Calculated properties

| crystal | space group | case | theory | remark | result |
|---|---|---|---|---|---|
| Sr2Ag4SbAs3 | P-4m2 | neutral Sr vacancy, 30-atom cell, from the pure elements | HSE06 | doubtful: it includes the strain energy of another functional's geometry | E_f 3.97 eV |
| Ge3C2 | Imm2 | (110) surface, 8.1 Å film | HISS+SOC | doubtful: this k-mesh is coarse for a metal | electron affinity (EA) 4.43 eV |
| Co3 Mo1 Si5(11-20) | P3m1 | 7.5-Å-thick slab | MACE-MPA-0 (machine-learned potential) | - | surface energy σ 1.76 J/m2 |
| Ba1 Pt1 Zn1(11-20) | P-6m2 | 8.8-Å-thick slab | r2SCAN | doubtful | DOS near EF (about ±0.2 eV) 0.406 states/eV per atom |
| zirconium(IV) fluoride (ZrF4) | Ccce | atomically thin sheet, thickness of 2 layers | HSE06+D3 | - | energy of cleavage 0.20 J/m2 |
| Cu8 Pt2 Rh1 | C2/m | - | r2SCAN | - | separation of the closest pair of atoms 2.489 Å |
| Nb4C2SiGe | P-6m2 | - | r2SCAN+D3(BJ) | - | cell volume per atom 14.0 Å^3/atom |
| In3Si3PTe8 | C2/m | far pair | PBEsol+D3(BJ) | doubtful: it includes the strain energy of another functional's geometry | pair interaction energy E_int (negative values indicate attraction) -0.109 eV |
| Br3 Cs4 I9 Pb4 | Pm | - | r2SCAN | - | enthalpy of formation -1.41 eV/atom |
| V3S4 | P63/m | Cl substituting for S (4-fold site), 6.25% Cl | HSEsol | - | DOS near EF (about ±0.4 eV) 0.186 states/eV per atom |
| Hf5TaRu6 | Immm | neutral Ru-on-Hf antisite (site 2 of 3), 24-atom cell | r2SCAN | - | mean radial shift ⟨Δr⟩ of the defect's first neighbours (negative if inward) 0.068 Å; maximum displacement of a host atom from its unrelaxed position 0.184 Å |
| P1 Sc6 Se2 Te3 | C2/m | neutral missing Te atom (VTe) (site 1 of 2), periodic cell with 36 atoms | r2SCAN | - | mean radial shift ⟨Δr⟩ of the defect's first neighbours (negative if inward) -0.015 Å; maximum displacement of a host atom from its unrelaxed position 0.049 Å |